{"compound": "YMg2F7", "space_group": "P-31m, trigonal", "method": "DFT-r2SCAN", "G-modulus [GPa]": 46, "elastic modulus [GPa]": 121}
{"compound": "NaCdSb", "space_group": "Pnma, orthorhombic", "method": "r²SCAN+rVV10", "G-modulus [GPa]": 17, "elastic modulus [GPa]": 45}
{"compound": "NaAs", "space_group": "P212121, orthorhombic", "method": "r²SCAN+rVV10", "G-modulus [GPa]": 11, "elastic modulus [GPa]": 29}
{"compound": "BaBe2As2", "space_group": "P-3m1, trigonal", "method": "DFT-r2SCAN", "G-modulus [GPa]": 41.6, "elastic modulus [GPa]": 103}
{"compound": "LiI", "space_group": "Fm-3m, cubic", "method": "DFT-PBE", "G-modulus [GPa]": 12.4, "elastic modulus [GPa]": 31, "lab value": "shear modulus = 10.89 GPa (rock salt, single crystal, 295 K, Hill average of single-crystal constants, ultrasonic pulse), Young's modulus = 27.45 GPa (NaCl structure, polycrystal, 298 K, Voigt-Reuss-Hill average of single-crystal constants, from single-crystal elastic constants)"}
{"compound": "CaP2N4", "space_group": "I-4", "method": "DFT-r2SCAN", "G-modulus [GPa]": 79, "elastic modulus [GPa]": 199}
{"compound": "ZrNiBC", "space_group": "P4/nmm, tetragonal", "method": "DFT-r2SCAN", "G-modulus [GPa]": 121, "elastic modulus [GPa]": 307}
{"compound": "ScNiSi2", "space_group": "Immm, orthorhombic", "method": "DFT-r2SCAN", "G-modulus [GPa]": 78.4, "elastic modulus [GPa]": 197}